Q: What does HISS give for Ga2NiCo2RhFe2 (P-4m2, no. 115)?
A: The calculated VBM–CBM gap is 0.0 eV.

Task: estimate the SCAN0 result for C8H12N4 (P-1, no. 2) (-1.2% uniaxial deformation along [001]).
Answer: calculated VBM–CBM gap 5.8 eV

Q: What does PET-OMAD-S (machine-learned potential) give for GaCu2Pd4Y (R-3m, no. 166)?
A: The volume is 15 A^3/atom.

Q: What does DFT-PBEsol give for Pt3CoFe4 (P4/mmm, no. 123)?
A: The volume is 13 A^3/atom.

Q: What does DFT (LDA) give for AgPt (Pmmn, no. 59) (remark: doubtful: it includes the strain energy of another functional's geometry)?
A: The enthalpy of formation is 0.0 eV/atom.

Task: estimate the DFT-PBEsol result for CrScNa2O4 (P2/m, no. 10).
Answer: hole eff. mass (directional harmonic avg.) 2.514 m_e and largest atomic spin magnetic moment 2.767 μ_B

Q: What does GW (G0W0@r2SCAN) give for Hf3Si3N8 (C2, no. 5)?
A: The calculated smallest valence-to-conduction band gap at the same k-point is 2.925 eV.

Q: What does PET-OMat-S (machine-learned potential) give for C40 TiSi2 (P6222) (+0.5% uniaxial strain along [1-100])?
A: The energy relative to the unstrained structure is 0.259 meV per atom and the σ_uniaxial (tensile > 0) is 1.202 GPa.

Q: What does DFT-r2SCAN give for AuCu2GaS4 (I-42m)?
A: The calculated VBM–CBM gap is 0.0 eV.

Q: What does DFT (LDA) give for B4P3Bi (Amm2, no. 38)?
A: The volume is 13 A^3/atom.

Q: What does PET-OMat-S (machine-learned potential) give for Pb5SnSeTe5 (Pm, no. 6)?
A: The enthalpy of formation is -0.4 eV/atom.

Task: estimate the DFT-PBEsol result for Y5As (R-3m).
Answer: volume 30 A^3/atom

Q: What does BEEF-vdW give for NiPt7 (Fm-3m, no. 225) (in the ferromagnetic phase) (remark: doubtful: it includes the strain energy of another functional's geometry)?
A: The enthalpy of formation is 0.0 eV/atom.

Q: What does B1WC give for Ag2SbScSe4 (Ama2, no. 40) (with the lattice vectors of Ag2SbGaSe4)?
A: The calculated VBM–CBM gap is 0.8 eV.

Q: What does DFT-HSE06 give for Pd3Mn3Fe (P1, no. 1) (remark: doubtful: it includes the strain energy of another functional's geometry)?
A: The enthalpy of formation is -0.2 eV/atom.

Q: What does DFT-r2SCAN give for Sc3LaO6 (Imm2, no. 44) ((010) biaxial strain, ε = +0.5%)?
A: The a is 5.741 angstrom, the unit-cell edge length b is 7.978 angstrom, the lattice constant c is 5.527 angstrom, the density ρ is 4.851 g/cm^3, the mean nearest-neighbour (NN) spacing is 2.101 angstrom and the shortest center-to-vertex distance in the O coordination polyhedron is 2.085 angstrom.